Calculated properties

Task: estimate the HSE06 on r2SCAN geometries result for a recoiling Te atom in Sb2Te3 (tetradymite structure, bonded to 3 Sb, 140-atom cell at 0 K, at r2SCAN+rVV10's lattice, kicked about 3° off [10-10], 64° from pointing at a bonded neighbour, on a line that passes 1.8 Å from the Sb atom 4.9 Å ahead, one trajectory after a recoil of 8.29 eV) (remark: not checked against measurements).
Answer: trajectory's peak potential energy above that of the defect-free crystal 5.75 eV

Q: What does RPBE on r2SCAN geometries give for the Se knock-on in tungsten diselenide (2H polytype, bonded to 3 W, 168-atom cell at 0 K, at r2SCAN+rVV10's lattice, kicked about 3° off [11-20], 47° from pointing at a bonded neighbour, on a line that passes 0.2 Å from the Se atom 3.3 Å ahead, one trajectory after a recoil of 29.7 eV) (remark: not checked against measurements)?
A: The trajectory's peak potential energy above that of the defect-free crystal is 21.95 eV.